First-principles data

At the PBE0-D3(BJ)//ωB97X-D3(BJ) level, the electron-induced dipolar dissociation of gaseous RuO<sub>2</sub>Cl<sub>2</sub> into O⁻ and RuOCl<sub>2</sub>⁺ (remark: not checked against measurements) shows a thermochemical threshold at 0 K of 11.99 eV.

According to B2GP-PLYP-D3(BJ)//ωB97X-D3(BJ), the gas-phase dissociative ionization e⁻ + Hf(tBu)(OMe)3 → Hf(OMe)3⁺ + tBu + 2 e⁻ (remark: not checked against measurements) has a thermochemical threshold at 0 K of 8.85 eV.

At the RPBE ΔSCF on r²SCAN+rVV10 geometries level, an O atom (bonded to C, and to 2 Cu of the surface) of intact adsorbed HCHO on bare Cu(111) (coverage 1.14 per nm²) (remark: not checked against measurements) shows a chemical shift of the oxygen 1s binding energy relative to oxygen bonded to carbon in HCHO vapour, corrected by adding the work function of the adsorbate-free surface of -4.43 eV.

At the r²SCAN+rVV10 level, the band of the rock of SiH3 bonded to Si (2 modes per cell) at the reacting site after the step Si2H6(g) → Si2H5* + H* (at an adatom and the nearest rest atom (bare Si and bare Si)) on clean Si(111)-2×2 with adatoms (1.5 nm² cell) (remark: not checked against measurements; this method's intensities are noisy on Si and Ge, and weak ones by twofold or more; the product may have lower forms) shows an infrared intensity per cell for polarization perpendicular to the surface of 13 km/mol.

At the r²SCAN+rVV10 level, polar orthorhombic (Pca21) HfO2 with Ti on 18.8% of the cation sites (stress-free, one quasi-random Hf26Ti6O64 cell, uniform polarization reversal with oxygen crossing the cation planes, through Pbcm) (remark: this method missed its lab check; real films switch at far lower fields) shows an intrinsic coercive field for forward switching, from the steepest slope of the energy path of 14.4 MV/cm and an E<sub>c</sub> (intrinsic, max. path slope, backward) of 14.4 MV/cm.

According to ωB97M-V//ωB97X-D3(BJ), the reaction CHF<sub>2</sub>CF<sub>2</sub>(g) + e⁻ → CHF<sub>2</sub>(g) + CF<sub>2</sub>⁺(g) + 2e⁻ (parent molecule: 1,1,2,2-tetrafluoroethyl radical) (remark: not checked against measurements) has a thermochemical threshold at 0 K of 13.65 eV.

At the r2SCAN level, polar orthorhombic (Pca21) ZrO2 ((011) film at +2% biaxial strain, single domain, axis 1 the long one and 3 along the polarization as counted from fluorite) (remark: not checked against measurements) shows an elastic constant C<sub>11</sub> of 234 GPa, an elastic constant C<sub>22</sub> of 352 GPa, an elastic constant C<sub>33</sub> of 357 GPa, an elastic constant C<sub>23</sub> of 108 GPa, an elastic constant C<sub>13</sub> of 55 GPa and an elastic constant C<sub>12</sub> of 82 GPa.

According to scalar-relativistic CCSD(T), a neutral K atom interacting with a neutral Ge atom in vacuum (most stable electronic state found, E = 0 for the dissociated atoms) (remark: not checked against measurements) has a V(r = 1.1 Å) of 71.54 eV, a V(r = 1.2 Å) of 48.21 eV, a V(r = 1.3 Å) of 32.67 eV, a V(r = 1.4 Å) of 22.38 eV, a V(r = 1.5 Å) of 15.53 eV and a V(r = 1.6 Å) of 10.92 eV.